We ran HSE06 hybrid DFT on Au on Si's site next to interstitial O in diamond cubic Si [Fd-3m] (net spin 0 μB at charge +1 and 1 μB at charge 0) (remark: such values missed their lab check) and found that its emission width at 0 K (electron capture at charge +1) is 0.11 eV and its emission width at 0 K (hole capture at charge 0) is 0.10 eV.

We ran HISS on a vacancy of O next to a vacancy of O in monoclinic HfO2 [P21/c] (on the O site with 4 Hf neighbours at a mean 2.20 Å and the O site with 4 Hf neighbours at a mean 2.20 Å, net spin 1 μB at charge -1 and 0 μB at charge -2) (remark: the spin is unsure; the host also self-traps holes; such values missed their lab check) and found that its emission width at 0 K (hole capture at charge -2) is 0.44 eV.

When As_O in monoclinic zirconia [No. 14] (oxygen site having 3 zirconium neighbours, mean distance 2.09 Å, excess of spin-up over spin-down worth 1 μB at charge +2 and 0 μB at charge +1) is calculated with HSE06 hybrid DFT (remark: it has rearranged away from the named sites; one charge is never the lowest (negative U); such values missed their lab check), the emission width at 0 K (electron capture at charge +2) is 0.42 eV.

We ran r2SCAN meta-GGA on Mo_Al in alpha-alumina [No. 167] (net magnetization 1 μB (q = +2), 2 μB (q = +1)) (remark: such values missed their lab check) and found that its emission width at 0 K (electron capture at charge +2) is 0.74 eV.